{"formula": "wurtzite BeO", "sg": "#186", "case": "Arᵢ center", "xc": "HSE06", "remark": "the guest may have taken a host atom's site", "nearest-neighbor Ar-Be distance (charge state +2) [Å]": 2.16}